Simulation summary

Crystal & Symmetry & System & Method & CO adsorption energy (HSE06) [eV] \\
\hline
rock-salt strontium oxide & - & (100) slab & the study of adsorption in HSE06 (starting from r²SCAN+rVV10's structures) & -0.74 \\
ScGeSe & P-3m1 & (0001) slab, slab: large & the study of adsorption in HSE06 (starting from r²SCAN+rVV10's structures) & 0.00 \\
CsUBr6 & R-3 & (11-20) surface & the study of adsorption in HSE06 (starting from r²SCAN+rVV10's structures) & -0.07 \\
antimony thiophosphate & P-1 & (001) slab & the study of adsorption in HSE06 (starting from r²SCAN+rVV10's structures) & -0.02 \\
cesium manganese chloride & R-3m & (10-11) slab & the study of adsorption in HSE06 (starting from r²SCAN's structures) & -0.20 \\
Na$_{2}$MgBr$_{4}$ (sodium magnesium bromide) & Cmmm & (201) slab & the study of adsorption in HSE06 (starting from r²SCAN+rVV10's structures) & -0.23 \\
LaInO (lanthanum indium oxide) & P4/nmm & (001) slab, slab: large & the study of adsorption in HSE06 (starting from r²SCAN's structures) & -1.43 \\
Ba$_{5}$Rh$_{14}$B$_{10}$ (barium rhodium boride) & Fmmm & (115) slab & the study of adsorption in HSE06 (starting from r²SCAN's structures) & -2.245 \\
β-magnesium molybdate & C2/m & (001) slab, slab: large & the study of adsorption in HSE06 (starting from r²SCAN's structures) & -0.46 \\
TiWB (titanium tungsten boride) & Cmcm & (111) slab & the study of adsorption in HSE06 (starting from r²SCAN's structures) & -2.707 \\
BiScTe$_{3}$ (bismuth scandium telluride) & R3m & (11-20) slab & the study of adsorption in HSE06 (starting from r²SCAN+rVV10's structures) & -0.63 \\
ScHf$_{6}$N$_{8}$ (scandium hafnium nitride) & Fm-3m & (100) slab & the study of adsorption in HSE06 (starting from r²SCAN's structures) & -1.462 \\
zinc-blende Ge$_{0.5}$Si$_{0.5}$ & F-43m & (110) slab & the study of adsorption in HSE06 (starting from r²SCAN's structures) & -0.88 \\
MgZn2O3 & Imm2 & (010) surface & the study of adsorption in HSE06 (starting from r²SCAN's structures) & -0.31 \\
germanium diselenide & Fdd2 & (110) slab & the study of adsorption in HSE06 (starting from r²SCAN's structures) & -0.05 \\
RbMg$_{4}$As$_{2}$P & P4/mmm & (001) slab & the study of adsorption in HSE06 (starting from r²SCAN+rVV10's structures) & -0.12 \\
YBiTe$_{3}$ (yttrium bismuth telluride) & R-3m & (0001) slab, slab: large & the study of adsorption in HSE06 (starting from r²SCAN+rVV10's structures) & 0.02 \\
BiSb$_{3}$Se$_{6}$ & P2$_{1}$/m & (20-1) slab, slab: large & the study of adsorption in HSE06 (starting from r²SCAN+rVV10's structures) & -0.02 \\
Ag2ZnSiTeS3 & Cm & (010) surface & the study of adsorption in HSE06 (starting from r²SCAN's structures) & -0.24 \\
intermetallic Rh$_{2}$Pd$_{13}$ & P-1 & (-113) slab & the study of adsorption in HSE06 (starting from r²SCAN's structures) & -1.959 \\
sodium hexachloromolybdate(III) & P-31c & (0001) slab & the study of adsorption in HSE06 (starting from r²SCAN's structures) & -0.14 \\
intermetallic VRu$_{4}$Ga$_{3}$ & I4/mmm & (100) slab & the study of adsorption in HSE06 (starting from r²SCAN's structures) & -2.375 \\
Y$_{3}$Pt$_{4}$Si$_{4}$ (yttrium platinum silicide) & Immm & (121) slab & the study of adsorption in HSE06 (starting from r²SCAN's structures) & -1.098 \\
RuMo$_{2}$Se$_{4}$ (ruthenium molybdenum selenide) & P-1 & (001) slab, slab: large & the study of adsorption in HSE06 (starting from r²SCAN+rVV10's structures) & -1.49 \\